DFT results

At the MACE-MPA-0 (machine-learned potential) level, niobium molybdenum nitride (NbMo3N4) (space group P-6m2) (ordered, space group P-6m2, 12% unlike pairs) shows an enthalpy of formation of -0.5 eV atom⁻¹. At the AM05 level, MoP (space group P-6m2) shows an enthalpy of formation of -0.8 eV atom⁻¹. According to PBE+D3(BJ), ruthenium bismuth oxide (RuBiO3) (space group R-3) has an enthalpy of formation of -0.9 eV atom⁻¹. According to PBE, cobalt silver aluminum antimonide (CoAgAlSb) (space group Pmn21) has an enthalpy of formation of 0.0 eV atom⁻¹. At the PET-OMAD-S (machine-learned potential) level, SbScSeTe2 (space group R3m) (remark: doubtful: it includes the strain energy of another functional's geometry) shows an enthalpy of formation of -0.8 eV atom⁻¹. At the PET-OMat-S (machine-learned potential) level, chromium telluride (Cr3Te) (space group Fm-3m) shows an enthalpy of formation of 0.4 eV atom⁻¹. According to PBE, intermetallic La8MnGa3 (space group P63mc) has an enthalpy of formation of -0.3 eV atom⁻¹. At the LAK level, copper indium oxide (CuInO2) (space group P4mm) (remark: doubtful: it includes the strain energy of another functional's geometry) shows an enthalpy of formation of -1.0 eV atom⁻¹. At the PBE+U level, CdCuMnO4 (space group Cmcm) shows an enthalpy of formation of -1.2 eV atom⁻¹. According to MACE-MPA-0 (machine-learned potential), GeHfO4 (space group P63mc) has an enthalpy of formation of -2.6 eV atom⁻¹. According to PBEsol, Ge2PbSi (space group Pm) (ordered, space group P1, 67% unlike pairs) (remark: doubtful: it includes the strain energy of another functional's geometry) has an enthalpy of formation of 0.2 eV atom⁻¹. At the optB88-vdW level, MgY4ScOs2 (space group R-3m) (remark: doubtful: it includes the strain energy of another functional's geometry) shows an enthalpy of formation of -0.1 eV atom⁻¹. According to PBEsol, rubidium gallium telluride (RbGaTe2) (space group P63/mmc) has an enthalpy of formation of -0.5 eV atom⁻¹. According to PET-MAD-S 1.6 (machine-learned potential), Cs2Ag2TiSe4 (space group P42/mcm) has an enthalpy of formation of -1.1 eV atom⁻¹. At the SevenNet-0 (machine-learned potential) level, TiNiSi (space group P-62m) shows an enthalpy of formation of -0.9 eV atom⁻¹. At the MACE-MPA-0 (machine-learned potential) level, a freestanding sheet of MoSSe shows an enthalpy of formation of -0.8 eV atom⁻¹.